First-principles data

Formula & Theory & Remark & Static dielectric constant & Electronic dielectric constant \\
\hline
non-crystalline AlN & r2SCAN on r2SCAN+rVV10 cells & a learned potential made the glass & 9.71 & 4.26 \\
amorphous Hf2Si2O5N2 & r2SCAN on r2SCAN+rVV10 cells & a learned potential made the glass & 11.90 & 3.76 \\
amorphous sp²-bonded BN & r2SCAN on r2SCAN+rVV10 cells & the glass is a bond-switching model & 5.74 & 3.69 \\
amorphous MgAl2O4 & r2SCAN on r2SCAN+rVV10 cells & a learned potential made the glass & 8.49 & 2.79 \\
non-crystalline MgSiO3 & r2SCAN on r2SCAN+rVV10 cells & a learned potential made the glass & 7.14 & 2.53 \\
densified amorphous SiO2 & r2SCAN on r2SCAN+rVV10 cells & the glass is a bond-switching model & 4.32 & 2.33 \\
fluorosilicate glass (SiOF) with 7% F & r2SCAN on r2SCAN+rVV10 cells & the glass is a bond-switching model & 3.58 & 2.07 \\
amorphous TiSi2O6 & r2SCAN on r2SCAN+rVV10 cells & a learned potential made the glass & 5.70 & 2.70 \\